Calculated properties

r2SCAN+rVV10 predicts that the etch step (*Ge)2(*GeH)GeF + HF(g) → (*Ge)2GeF2 + *GeH2 (HF breaking the Ge-Ge dimer bond) on (2×1) Ge(100) with one hydrogen atom chemisorbed on each atom of the surface dimers (1.28 nm² cell) (remark: not checked against measurements) has an adsorption energy before reaction (negative if bound) of -0.56 eV. r2SCAN+rVV10//rev-vdW-DF2 gives the reaction AlH(iPr-amd)* → Al(iPr-amd)* + H* on Al-terminated NiAl(100) (iPr-amd: N,N'-diisopropylacetamidinate) (remark: the same calculation in rev-vdW-DF2 missed its lab check) an activation barrier from the adsorbed reactant of 1.29 eV. HSE06 (relaxed in HSE06) + transition-state theory with r2SCAN prefactors gives H at an interstitial site in low-density amorphous InGaZnO₄, ρ = 5.53 g cm⁻³ (mean over sites) (remark: a learned potential made the glass; not checked against measurements; only 11 of 32 sites gave a value; in r2SCAN it would probably ionise first at some sites; a larger cell would probably lower r2SCAN's barrier at some sites) a log10 of the lowest-barrier hop's rate per second (charge -1, from H on metal to a hydroxyl, at 100 °C) of -0.4. r2SCAN on r2SCAN+rVV10 geometries gives one Kr atom in GeS₂ in the amorphous state (at one cell's lowest site, centred 3.81 Å from the nearest atom of the undisturbed glass, closest contact Kr to S 3.82 Å) (remark: not checked against measurements; a learned potential made the glass) a solution energy (from the free gas, negative if bound) of -0.09 eV. DFT (r2SCAN) predicts that an O atom (bonded to 1 In and 3 Zn; 2.95 Å from the defect) at an O vacancy (charge +2; the missing O was bonded to 2 In and 2 Zn; nearest metals In at 2.2 Å, Zn at 2.2 Å, In at 2.4 Å, Zn at 2.5 Å and Zn at 3.2 Å) in amorphous ternary oxide containing indium and zinc in a mole ratio of 1 to 5 (remark: such values missed their lab check; a learned potential made the glass; the structure isn't a minimum in HSE06) has a quadrupole coupling C_Q of ¹⁷O of -1.79 MHz and a field-gradient asymmetry η of 0.34. r2SCAN+rVV10 gives CoCp2 adsorbed on θ-TaN(0001), with a full layer of NH in the places of the next N (coverage 1.12 per nm², intact) (remark: the program warned about an electronic state; an idealized termination) a net Bader charge on the adsorbate of 0.04 e, a work function change on adsorption of -0.22 eV and a magnitude of the adsorbate's Hirshfeld spin moment of 0.96 μB. DFT (r2SCAN) predicts that diffusion of the interstitial N along the Σ3 (112)[11̄0] symmetric tilt grain boundary in CsCl-type RhAl (remark: not checked against measurements) has a migration barrier (along [1-10]) of 1.54 eV, a migration barrier (along [11-1]) of 1.91 eV, a migration barrier in the easiest direction minus the bulk's of 1.30 eV and a migration barrier in the easiest direction minus the bulk's, plus the segregation energy of -0.77 eV. rev-vdW-DF2 gives the band of the symmetric Ru-C stretch of C bonded to O and Ru (one mode per cell) at the reacting site after the step O-H* + RuCpEt(CO)2 → O-Ru(C5H5)(CO)2* + C2H6 on α-cristobalite SiO2(101) with 4.9 single silanols per nm² (1.6 nm² cell) (remark: the product may have lower forms) a mean length of the stretching bonds of 1.875 Å. PBEsol on HSE06 geometries gives Au on Ti's site in tetragonal SrTiO3 in I4/mcm (charge -2, spin 1/2, about C1 symmetry, nucleus: Au with 6 O at 2.09 to 2.33 Å, part of the defect and with the most spin) (remark: this charge is never the stable one; some of the distortion may be the host's own) a net spin on the atom (in its Voronoi cell) of 0.471 electrons. r2SCAN+rVV10 predicts that the etch step (*N)2(*NH)SiF + COF2(g) → (*N)2SiF2 + *NH(COF) (COF2 breaking the Si-N back bond (to *NH)) on β-Si₃N₄(0001) with a mixed termination of 6.0 NH and 6.0 F per nm² (1.50 nm² cell) (remark: one edge is a state of the slab's back) has a highest occupied level of the slab (before the step, relative to vacuum) of -6.26 eV and a lowest unoccupied level of the slab (before the step, relative to vacuum) of -1.67 eV. DFT (r2SCAN) predicts that tetragonal WSi₂(110) ∥ 3C-SiC(111) (Si-terminated) coincidence interface with C on an Si site (one solute atom per 0.71 nm², matched at 4:9 surface cells, rotated by 0.2°, SiC strained by -1.7% and -2.5%) (remark: this method missed its lab check; an idealized interface, with no sites tried inside the SiC; a lower, rearranged form isn't counted; includes a transfer of charge that parted faces wouldn't have) has a Rice-Wang change in the work of separation per solute atom (negative if embrittling) (solute on the SiC fracture surface) of -0.55 eV and a change in the work of separation per area (solute on the SiC fracture surface) of -0.12 J/m². BEEF-vdW + harmonic transition-state theory on rescaled rev-vdW-DF2 geometries and vibrations gives oxygen ingress at the stepped (211) face of rhodium (the most weakly bound atom of an adsorbed layer of 5.6 O atoms/nm² (4 per cell), with the others left on the surface, from its most stable site on the surface to that up to 2.15 Å deep) (remark: not checked against measurements) a log10 of the rate constant in s⁻¹ (200 °C) of -11.8, a log10 of the rate constant in s⁻¹ (300 °C) of -7.5 and a log10 of the rate constant in s⁻¹ (400 °C) of -4.5. TASK predicts that Mg on Ga's site near the interface of amorphous SiO2 on amorphous InGaZnO4 (2.7 Å into the amorphous InGaZnO4 from interface 1) (remark: one site in one model; a metastable level in HSE06; the glass itself may hold the carrier; the same calculation in HSE06 missed its lab check) has a transition level above valence band of amorphous InGaZnO4 (0/-1) of 0.07 eV. DLPNO-CCSD(T)/CBS//B3LYP-D4 plus ωB97M-V/SMD solvation predicts that the cleavage of the Si–N bond of the silicon nitride cluster model SiF₃-N(SiH₃)₂ by HF in aqueous solution (1 further explicit water, etchant at 1 mol/L, associative path) (remark: this method missed its lab check) has a Gibbs energy of the reactant complex relative to the separated reactants (25 °C) of 30.7 kJ/mol, a Gibbs energy of the first transition state relative to the separated reactants (Si-F forms and H transfer, 25 °C) of 47.6 kJ/mol, a Gibbs energy of the first intermediate relative to the separated reactants (adduct, 25 °C) of 39.7 kJ/mol, a Gibbs energy of the second transition state relative to the separated reactants (H transfer, 25 °C) of 71.7 kJ/mol, a Gibbs energy of the second intermediate relative to the separated reactants (adduct, 25 °C) of 0.9 kJ/mol and a Gibbs energy of the third transition state relative to the separated reactants (Si-O forms, 25 °C) of 14.5 kJ/mol. DFT (r2SCAN) predicts that the Al-B pair (Al on Ru's site and interstitial B) in Ru in P63/mmc (96-site supercell, 2.10 Å apart, sharing 2 host neighbours, B beside 5 Ru) has a shortest B-Ru distance of 2.01 Å. r2SCAN with a full core hole gives an O atom (neighbours Ga at 1.78 Å (which has 3 O), Zn at 1.94 Å (4 O), Zn at 2.05 Å (4 O); 2.56 Å from the defect) at an O vacancy (charge +2; the missing O was bonded to 1 Ga and 2 Zn; nearest metals Zn at 2.1 Å, Zn at 2.1 Å, Ga at 2.5 Å, Zn at 2.9 Å and Zn at 3.3 Å) in amorphous ternary oxide containing gallium and zinc in a mole ratio of 1 to 2 (remark: such values missed their lab check; a learned potential made the glass; includes a lasting rearrangement of the glass) a shift of the onset of the O K-edge absorption (relative to the same atom without the defect) of -0.75 eV and a shift of the centroid of the O K-edge absorption (relative to the same atom without the defect) of -0.33 eV.